## film of cubic BaF2(110) on rhombohedral KLaO2(10-14), coincidence cell 3
r2SCAN+rVV10 results
work of interfacial separation: 0.561 J/m2
shortest nearest-neighbour distance across the interface: 2.53 angstrom
dipole-induced potential shift at the interface: -0.156 eV

## film of monoclinic NbAs2(001) on TiSi2(001) (Fddd), coincidence cell 2
r2SCAN+rVV10 results
work of interfacial separation: 3.34 J/m2
shortest nearest-neighbour distance across the interface: 2.55 angstrom
work function difference (NbAs2 minus TiSi2): 0.405 eV

## film of cubic Ir(100) on cubic Cu3Au(100), coincidence cell 2
r2SCAN+rVV10 results
work of interfacial separation: 5.40 J/m2
shortest nearest-neighbour distance across the interface: 2.64 angstrom
work function difference (Ir minus Cu3Au): 1.16 eV

## In0.125Al0.75Ga0.125N–AlN heterointerface grown on AlN(10−10)
HSE06 with spin–orbit coupling results
conduction band offset E_c(AlN) − E_c(In0.125Al0.75Ga0.125N): 0.926 eV
calculated band gap E_g of In0.125Al0.75Ga0.125N: 4.23 eV
calculated band gap E_g of AlN: 5.64 eV

## WV2TaB2 in Amm2, No. 38
r²SCAN results
E_f: -0.59 eV per atom

## Fm-3m SrS(100) on Fm-3m MgO(100)
r2SCAN+rVV10 results
work of interfacial separation: 0.404 J/m2
shortest nearest-neighbour distance across the interface: 2.92 angstrom
dipole-induced potential shift at the interface: -0.385 eV

## film of fcc Al(110) on tetragonal GeO2(110), coincidence cell 3
r2SCAN+rVV10 results
remark: this method failed a lab check: work of separation
work of interfacial separation: 1.85 J/m2

## film of InSe(0001) (P63/mmc) on rhombohedral Bi2Se3(0001)
r2SCAN+rVV10 results
work of interfacial separation: 0.276 J/m2
shortest nearest-neighbour distance across the interface: 3.69 angstrom
dipole-induced potential shift at the interface: -0.0184 eV

## In0.3125Ga0.6875As0.125Sb0.875/Al0.25Ga0.75Sb on GaSb(001)
HSE06 with spin–orbit coupling results
conduction band offset E_c(Al0.25Ga0.75Sb) − E_c(In0.3125Ga0.6875As0.125Sb0.875): 0.421 eV
valence band offset E_v(In0.3125Ga0.6875As0.125Sb0.875) − E_v(Al0.25Ga0.75Sb): 0.125 eV
calculated band gap E_g of In0.3125Ga0.6875As0.125Sb0.875: 0.333 eV
calculated band gap E_g of Al0.25Ga0.75Sb: 0.880 eV

## In0.25Ga0.75As0.3125Sb0.6875–AlAsSb (Sb content 87.5%) heterointerface grown on InAs(001)
HSE06 with spin–orbit coupling results
conduction band offset E_c(AlAs0.125Sb0.875) − E_c(In0.25Ga0.75As0.3125Sb0.6875): 0.773 eV
valence band offset E_v(In0.25Ga0.75As0.3125Sb0.6875) − E_v(AlAs0.125Sb0.875): 0.387 eV
calculated band gap E_g of In0.25Ga0.75As0.3125Sb0.6875: 0.336 eV
calculated band gap E_g of AlAs0.125Sb0.875: 1.50 eV

## β-Al0.5In0.25Ga1.25O3/β-Al1.25In0.5Ga0.25O3 on β-Ga2O3(010)
a dielectric-dependent hybrid with spin–orbit coupling results
remark: this method failed a lab check: barrier for holes
valence band offset E_v(β-Al0.5In0.25Ga1.25O3) − E_v(β-Al1.25In0.5Ga0.25O3): 0.231 eV

## ZnOs3Hf4 in R-3m, No. 166
r²SCAN results
K_0: 204 GPa

## film of cubic LaS(100) on hexagonal Zr(0001), coincidence cell 2
r2SCAN+rVV10 results
work of interfacial separation: 1.78 J/m2
shortest nearest-neighbour distance across the interface: 2.65 angstrom
work function difference (LaS minus Zr): -2.35 eV

## trigonal Te(10-10)/cubic BeS(110)
r2SCAN+rVV10 with HSE06 band edges results
valence band offset E_v(Te) − E_v(BeS): 2.66 eV
conduction band offset E_c(Te) − E_c(BeS): -1.01 eV

## orthorhombic SrHfO3(010)/cubic SrTiO3(100)
r2SCAN+rVV10 with HSE06 band edges results
valence band offset E_v(SrHfO3) − E_v(SrTiO3): -0.417 eV
conduction band offset E_c(SrHfO3) − E_c(SrTiO3): 1.99 eV

## film of cubic ZrC(100) on cubic BaSe(100), coincidence cell 2
r2SCAN+rVV10 results
remark: this method failed a lab check: work of separation
work of interfacial separation: 0.584 J/m2

## ML SnS2/TiN(100)
r2SCAN+rVV10 results
unrelaxed separation energy per unit area: 1.13 J/m2
interfacial spacing: 2.70 angstrom
WF of the contact: 2.90 eV
ΔE_vac on adding the sheet: 2.16 eV

## fcc Ag(100)/rhombohedral GaF3(11-20) contact, coincidence cell 3
r2SCAN+rVV10 with HSE06 band edges results
remark: this method failed a lab check: a barrier's change between two metals on one substrate
Schottky barrier to the conduction band: 0.236 eV
Schottky barrier to the valence band: 7.53 eV

## Fm-3m NaF(100) on P63mc BeO(11-20)
r2SCAN+rVV10 results
work of interfacial separation: 1.05 J/m2
shortest nearest-neighbour distance across the interface: 1.81 angstrom
dipole-induced potential shift at the interface: -3.17 eV

## In2CdGeN4 in I-42m, No. 121
HSE06 results
n-type Fermi surface complexity factor N_v*K* from HSE06: 0.9
minimum eigenvalue of the electron effective mass tensor at the HSE06 level: 0.11 m0
maximum eigenvalue of the electron effective mass tensor at the HSE06 level: 0.13 m0
minimum same-k energy spacing from the lowest conduction band to the next near the conduction band minimum in HSE06: 2.85 eV
assured electron complexity factor (HSE06): 0.9
assured electron DOS mass m_de calculated with the HSE06 hybrid functional: 0.11 m0

## film of orthorhombic ZrGe2(010) on rock-salt KF(100)
r2SCAN+rVV10 results
remark: this method failed a lab check: work of separation
work of interfacial separation: 0.818 J/m2

## film of orthorhombic PbCl2(001) on orthorhombic BaSi2O5(100)
r2SCAN+rVV10 results
work of interfacial separation: 0.652 J/m2
shortest nearest-neighbour distance across the interface: 2.47 angstrom
dipole-induced potential shift at the interface: 1.30 eV

## R-3 CrBr3(0001) on P63/mmc MoSe2(0001)
r2SCAN+rVV10 results
work of interfacial separation: 0.246 J/m2
shortest nearest-neighbour distance across the interface: 3.61 angstrom
dipole-induced potential shift at the interface: 0.138 eV

## Bi2Se3/SiH bilayer
r2SCAN+rVV10 results
interface binding energy: 8.60 meV/Å^2
interlayer spacing: 2.65 angstrom
interface dipole (ID): 0.0345 eV

## fcc Au(110)/chalcopyrite CuAlTe2(110) contact
r2SCAN+rVV10 with HSE06 band edges results
remark: this method failed a lab check: a barrier's change between two metals on one substrate
Schottky barrier to the conduction band: 1.49 eV
Schottky barrier to the valence band: 0.624 eV

## Co4Mn5B2 in I41/amd, No. 141
r²SCAN results
crystal density: 7.68 g/cc
E_compound − E_competing phases: 61 meV atom⁻¹
E_coh per atom: 4.55 eV per atom
total density of states (TDOS) at E_F: 0.55 per eV per atom

## cubic CaO(100)/tetragonal BaTiO3(110)
r2SCAN+rVV10 with HSE06 band edges results
valence band offset E_v(CaO) − E_v(BaTiO3): 1.25 eV
conduction band offset E_c(CaO) − E_c(BaTiO3): 3.28 eV

## film of rhombohedral Bi3Se4(0001) on trigonal SnS2(0001)
r2SCAN+rVV10 results
remark: this method failed a lab check: work of separation
work of interfacial separation: 0.233 J/m2

## cubic BeSe(100)/zinc-blende BeTe(110)
r2SCAN+rVV10 with HSE06 band edges results
valence band offset E_v(BeSe) − E_v(BeTe): -1.05 eV
conduction band offset E_c(BeSe) − E_c(BeTe): -0.0942 eV

## Hf(0001)–BeO(11−20) interface
r2SCAN+rVV10 results
remark: this method failed a lab check: a work of adhesion's change between two substrates
work of separation (WoS): 1.22 J/m2
metal–substrate work of adhesion W_a (not exceeding 2σ_metal): 1.22 J/m2
contact angle: 116 deg

## tetragonal CuGaSe2(110)/cubic GaP(110)
r2SCAN+rVV10 with HSE06 band edges results
valence band offset E_v(CuGaSe2) − E_v(GaP): 0.156 eV
conduction band offset E_c(CuGaSe2) − E_c(GaP): -0.693 eV

## ML HfS2/VS2
r2SCAN+rVV10 with HSE06 band edges results
remark: this method failed a lab check: a barrier's change between two contacts, against spectra
Schottky barrier to the conduction band: 0.734 eV
Schottky barrier to the valence band: 1.32 eV